HSE06 ΔSCF gives an O atom (bonded to 2 Ga at 1.81 to 1.82 Å with an angle of 151°; 1.9 Å from the defect's centre; 3.9 Å into the amorphous InGaZnO4 from the interface) at a Ga vacancy with added 2 H (charge -1; 2.4 Å into the amorphous InGaZnO4 from the interface) in a stack of a-SiO₂ on a-InGaZnO₄ (remark: atoms' shifts narrowly missed their lab check; one small model of the interface; includes a wider rearrangement of the stack; atoms move off their sites) a core-level O 1s binding-energy shift (relative to the same atom without the defect) of -1.07 eV.
PBEsol ΔSCF on HSE06 geometries predicts that an O atom (bonded to 1 Si at 1.59 Å and 1 La at 2.25 Å with an angle of 143°; 3.7 Å from the defect's centre; 0.6 Å into the amorphous SiO2 from the SiO2/HfO2 interface nearest the channel's upper face) at an O vacancy with added H (charge +1; at the SiO2/HfO2 interface nearest the channel's upper face) in a stack of La-doped HfO₂/SiO₂ bilayer on the Si(001) substrate (remark: atoms' shifts narrowly missed their lab check; one small model of the interface; includes a wider rearrangement of the stack; atoms move off their sites) has a core-level O 1s binding-energy shift (relative to the mean line inside the amorphous SiO2 on the channel's upper face without the defect) of -1.88 eV, an initial-state part of the O 1s shift (relative to the mean line inside the amorphous SiO2 on the channel's upper face without the defect) of -1.35 eV and a final-state (screening) part of the O 1s shift (relative to the mean line inside the amorphous SiO2 on the channel's upper face without the defect) of -0.53 eV.
r2SCAN ΔSCF gives a pair made of a Li interstitial defect and a Na atom occupying a Zn lattice site in wurtzite zinc oxide [P6₃mc] (charge 0, atom: O with 1 Li at 1.87 Å, 3 Zn at 1.97 to 1.99 Å and 1 Na at 2.25 Å, 1.9 Å from the defect) (remark: such values missed their lab check) a core-level O 1s binding-energy shift (relative to the perfect crystal) of -0.25 eV, an initial-state part of the O 1s shift (relative to the perfect crystal) of -0.41 eV and a final-state (screening) part of the O 1s shift (relative to the perfect crystal) of 0.16 eV.
r2SCAN ΔSCF on HSE06 geometries gives an O atom (bonded to 2 Si at 1.64 to 1.75 Å with an angle of 106°; 3.0 Å from the defect's centre; 2.1 Å into the amorphous SiO2 from the interface) at interstitial H (charge -1; 1.2 Å into the amorphous SiO2 from the interface) in a stack of SiO₂ film on (11̄00)-oriented 4H-SiC (remark: atoms' shifts narrowly missed their lab check; one small model of the interface; its carriers may lie in a trap of the stack's own; atoms move off their sites; the H stays a proton, with its electrons on the stack's own atoms) a core-level O 1s binding-energy shift (relative to the same atom without the defect) of -1.85 eV.
HSE06 ΔSCF on r2SCAN geometries predicts that a Cu atom occupying an Y lattice site in cubic yttrium oxide (charge -2, on the Y site with 6 O at 2.25 to 2.33 Å, atom: O with 3 Y at 2.13 to 2.22 Å, 2.6 Å from the defect) (remark: such values missed their lab check) has a core-level O 1s binding-energy shift (relative to the perfect crystal) of -1.33 eV.
r2SCAN ΔSCF on HSE06 geometries predicts that an O atom (bonded to 2 Si at 1.63 to 1.66 Å with an angle of 142°; 3.4 Å from the defect's centre; 1.0 Å into the amorphous SiO2 from the Si0.5Ge0.5/SiO2 interface at the channel's upper face) at a Si dangling bond (backed by two Si and one Ge) (charge 0; spin moment 1 μB; 0.6 Å into the Si0.5Ge0.5 from the Si0.5Ge0.5/SiO2 interface at the channel's upper face) in a stack of HfO₂/SiO₂ on (001) Si₀.₅Ge₀.₅ coherently strained to silicon (remark: atoms' shifts narrowly missed their lab check; one small model of the interface; the alloy is an ordered stand-in; the mean of any spin-split line) has a core-level O 1s binding-energy shift (relative to the same atom without the defect) of -0.05 eV.
PBEsol ΔSCF on r2SCAN geometries gives a pair made of an O-site vacancy and a Na atom occupying a Sn lattice site in romarchite (tin monoxide) (charge +1, atom: O with 3 Sn at 2.13 to 2.18 Å and 1 Na at 2.27 Å, 2.3 Å from the defect) (remark: such values missed their lab check) a core-level O 1s binding-energy shift (relative to the perfect crystal) of -0.05 eV.
HSE06 ΔSCF on r2SCAN geometries gives an O atom (neighbours Ga at 1.84 Å (which has 4 O), Ga at 1.88 Å (4 O), Ga at 1.97 Å (3 O); 3.52 Å from the defect) at an O vacancy (charge 0; the missing O was bonded to 1 Ga and 3 Zn; nearest metals Ga at 1.6 Å, Zn at 1.7 Å, Zn at 2.6 Å, Zn at 2.8 Å and Ga at 3.2 Å) in amorphous Ga-Zn-O with Ga:Zn = 1:5 (remark: not checked against measurements; a learned potential made the glass) a core-level O 1s binding-energy shift (relative to its element's mean in the defect-free film) of 0.23 eV.
HSE06 ΔSCF on r2SCAN geometries gives an O atom (neighbours Zn at 2.11 Å (which has 5 O), Zn at 2.16 Å (4 O), In at 2.17 Å (5 O), In at 2.18 Å (3 O); 2.62 Å from the defect) at an O vacancy (charge 0; the missing O was bonded to 2 In and 1 Zn; nearest metals In at 1.2 Å, In at 2.1 Å, Zn at 2.2 Å, Zn at 3.1 Å and In at 3.4 Å) in amorphous In-Zn-O with In:Zn = 5:1 (remark: not checked against measurements; a learned potential made the glass) a core-level O 1s binding-energy shift (relative to its element's mean in the defect-free film) of -0.27 eV.
PBEsol ΔSCF on HSE06 geometries predicts that an O atom (bonded to 2 Al at 1.76 to 1.79 Å and 1 Ga at 2.06 Å; 2.5 Å from the defect's centre; 1.1 Å into the amorphous Al2O3 from the interface at the Ga face (0001) of Al0.25Ga0.75N) at an O vacancy (charge +2; 3.0 Å into the amorphous Al2O3 from the interface at the Ga face (0001) of Al0.25Ga0.75N) in a stack of Al₂O₃-covered Al₀.₂₅Ga₀.₇₅N(0001) (remark: atoms' shifts narrowly missed their lab check; one small model of the interface; the glass has partly ordered) has a core-level O 1s binding-energy shift (relative to the same atom without the defect) of 1.43 eV, an initial-state part of the O 1s shift (relative to the same atom without the defect) of 1.40 eV and a final-state (screening) part of the O 1s shift (relative to the same atom without the defect) of 0.03 eV.
LAK ΔSCF on r2SCAN geometries gives an O atom (neighbours Ga at 1.83 Å (which has 4 O), Ga at 1.87 Å (4 O), In at 2.20 Å (6 O); 3.54 Å from the defect) at interstitial H (charge -1; as H on metal; nearest metals Zn at 1.6 Å, Zn at 1.8 Å, In at 2.6 Å, Ga at 3.1 Å and Ga at 3.4 Å) in amorphous In-Ga-Zn oxide (In:Ga:Zn = 2:3:1) (remark: not checked against measurements; a learned potential made the glass; usually not the lowest form at this charge; includes a lasting rearrangement of the glass; without the cell's charged background, about 0.2 eV higher per unit of positive charge) a core-level O 1s binding-energy shift (relative to its element's mean in the defect-free film) of 0.40 eV.
HSE06 ΔSCF on r2SCAN geometries gives an O atom (neighbours Ga at 1.92 Å (which has 4 O), Zn at 1.95 Å (3 O), Zn at 2.00 Å (4 O), Ga at 2.12 Å (5 O); 2.38 Å from the defect) at an O vacancy holding two H (charge 0; as two H on metals; the missing O was bonded to 2 Ga and 1 Zn; nearest metals Ga at 2.0 Å, Zn at 2.0 Å, Ga at 2.3 Å, Ga at 3.2 Å and Ga at 3.2 Å) in amorphous Ga-Zn-O with Ga:Zn = 2:1 (remark: not checked against measurements; a learned potential made the glass) a core-level O 1s binding-energy shift (relative to its element's mean in the defect-free film) of 0.49 eV.
PBEsol ΔSCF on HSE06 geometries predicts that an O atom (bonded to 1 Si at 1.62 Å and 1 Hf at 2.11 Å with an angle of 100°; 4.8 Å from the defect's centre; 0.8 Å into the amorphous SiO2 from the interface) at an O vacancy with 2 La in place of Hf and Zr beside it (charge -2; 0.8 Å into the orthorhombic Hf0.5Zr0.5O2 from the interface) in a stack of orthorhombic Hf0.5Zr0.5O2(100) on amorphous SiO2 (remark: atoms' shifts narrowly missed their lab check; one small model of the interface; the alloy is an ordered stand-in) has a core-level O 1s binding-energy shift (relative to the same atom without the defect) of 0.04 eV, an initial-state part of the O 1s shift (relative to the same atom without the defect) of 0.20 eV and a final-state (screening) part of the O 1s shift (relative to the same atom without the defect) of -0.16 eV.
PBEsol ΔSCF on r2SCAN+rVV10 geometries gives an O atom (in C5MoO5; bonded to C; one of 5 alike) of reacted Mo(CO)6 (split into C5MoO5 (on Ge and Si) and CO (on Si)) on adsorbate-free (100) surface of Si₀.₅Ge₀.₅ with p(2×2)-ordered tilted dimers (0.82 nm⁻² coverage) (remark: not checked against measurements; one random arrangement of the alloy; other products may be lower; less sure, as electrons probably drifted into a level that the hole pulls down) a core-level O 1s binding-energy shift (relative to O bonded to C in gaseous hexacarbonylmolybdenum) of -1.98 eV.
PBEsol ΔSCF on HSE06 geometries gives an O atom (bonded to 3 Al at 1.79 to 1.96 Å; 4.6 Å into the amorphous Al2O3 from the interface) in a stack of orthorhombic HfO₂(100)/amorphous Al₂O₃ stack (remark: atoms' shifts narrowly missed their lab check; one small model of the interface) a core-level O 1s binding-energy shift (relative to the mean line inside the amorphous Al2O3) of -0.15 eV, an initial-state part of the O 1s shift (relative to the mean line inside the amorphous Al2O3) of 0.03 eV and a final-state (screening) part of the O 1s shift (relative to the mean line inside the amorphous Al2O3) of -0.18 eV.
r2SCAN ΔSCF gives an O atom (neighbours Ga at 1.81 Å (which has 4 O), Zn at 1.87 Å (3 O), Zn at 1.93 Å (4 O); 3.08 Å from the defect) at an O vacancy (charge +2; the missing O was bonded to 3 Ga; nearest metals Ga at 1.8 Å, Ga at 2.2 Å, Ga at 2.5 Å, Zn at 2.9 Å and Zn at 3.8 Å) in amorphous Ga-Zn oxide (Ga:Zn = 1:1) (remark: not checked against measurements; a learned potential made the glass; includes a lasting rearrangement of the glass; without the cell's charged background, about 0.2 eV higher per unit of positive charge) a core-level O 1s binding-energy shift (relative to its element's mean in the defect-free film) of -0.01 eV.
r2SCAN ΔSCF predicts that an O atom (bonded to 3 Al at 1.71 to 1.91 Å; 2.6 Å from the defect's centre; 5.3 Å into the amorphous Al2O3 from the electrode's outer plane) at an O vacancy (3.8 Å into the amorphous Al2O3 from the electrode's outer plane) in a stack of W(110)–amorphous Al₂O₃–W(110) junction with O added at an areal density of 6.2 nm⁻² (remark: atoms' shifts narrowly missed their lab check; one small model of the interface; the stack has a lower, rebuilt form; includes a wider rearrangement of the stack; a lower structure may be missing) has a core-level O 1s binding-energy shift (relative to the same atom without the defect) of 1.05 eV.
RPBE ΔSCF on r2SCAN+rVV10 geometries predicts that an O atom (bonded to H and C, and to 2 Ta of the surface) of intact adsorbed hexafluoroacetylacetone (enol) on pristine Ta(110) (0.81 nm⁻² coverage) (remark: not checked against measurements) has a core-level O 1s binding-energy shift (relative to O bonded to H and C in gaseous Hhfac, after adding the adsorbate-free surface's work function) of -1.39 eV.
HSE06 ΔSCF on r2SCAN geometries predicts that a pair made of a Li interstitial defect and a C atom occupying an O lattice site in alpha-quartz silica [P3₂21] (charge -1, atom: O with 1 Si at 1.55 Å and 1 Li at 1.76 Å, 1.8 Å from the defect) (remark: such values missed their lab check) has a core-level O 1s binding-energy shift (relative to the perfect crystal) of -3.97 eV.
HSE06 ΔSCF on r2SCAN geometries gives Ga on Mg's site next to Na on Mg's site in MgO [Fm-3m] (charge 0, atom: O with 1 Ga at 2.00 Å, 4 Mg at 2.02 to 2.20 Å and 1 Na at 2.22 Å, 2.0 Å from the defect) (remark: such values missed their lab check) a core-level O 1s binding-energy shift (relative to the perfect crystal) of 0.06 eV.
r2SCAN ΔSCF on r2SCAN+rVV10 geometries gives an O atom (bonded to H and C, and to Ti of the surface; donating an H bond to Cl) of intact adsorbed MeOH on chlorinated rutile TiO2(110), with 2.6 terminal Cl and 2.6 bridging Cl per nm² (0.87 nm⁻² coverage) (remark: not checked against measurements) a core-level O 1s binding-energy shift (relative to O bonded to H and C in gaseous MeOH) of 0.26 eV, an initial-state part of the O 1s shift (relative to O bonded to H and C in gaseous MeOH) of 2.79 eV and a final-state (screening) part of the O 1s shift (relative to O bonded to H and C in gaseous MeOH) of -2.53 eV.
HSE06 ΔSCF on r2SCAN geometries predicts that an O atom (neighbours Ga at 1.87 Å (which has 5 O), Ga at 1.90 Å (3 O), Ga at 1.91 Å (3 O); 2.25 Å from the defect) at an O vacancy with one H 2.8 Å away (charge -1; as H on metal; the missing O was bonded to 3 Ga; the metals nearest to the vacant site are Ga at 1.5 Å, Ga at 1.6 Å, Ga at 2.3 Å, Ga at 2.9 Å and Ga at 3.1 Å) in amorphous Ga-Zn-O with Ga:Zn = 5:1 (remark: not checked against measurements; a learned potential made the glass; metals trap two of the electrons; without the cell's charged background, about 0.2 eV higher per unit of positive charge) has a core-level O 1s binding-energy shift (relative to its element's mean in the defect-free film) of -0.69 eV.
PBEsol ΔSCF on r2SCAN geometries gives a pair made of an O atom occupying an As lattice site and a C atom occupying an As lattice site in zinc-blende aluminum arsenide [F4̄3m] (charge 0, atom: O with 3 Al at 1.92 to 1.93 Å, part of the defect) (remark: such values missed their lab check; one k-point can split like atoms by about 0.3 eV) a core-level O 1s binding-energy shift (relative to O on As's site at charge +1) of -0.26 eV.
r2SCAN ΔSCF predicts that an O atom (of a hydroxyl; neighbours In at 2.22 Å (which has 6 O), In at 2.24 Å (7 O), In at 2.35 Å (6 O); H at 0.984 Å; 0.98 Å from the defect) at interstitial H (charge +1; as a hydroxyl; nearest metals Ga at 2.4 Å, In at 2.6 Å, In at 2.7 Å, In at 2.9 Å and Ga at 3.1 Å) in amorphous In-Ga-O with In:Ga = 1:2 (remark: a learned potential made the glass; without the cell's charged background, about 0.2 eV higher per unit of positive charge) has a core-level O 1s binding-energy shift (relative to its element's mean in the defect-free film) of 0.94 eV.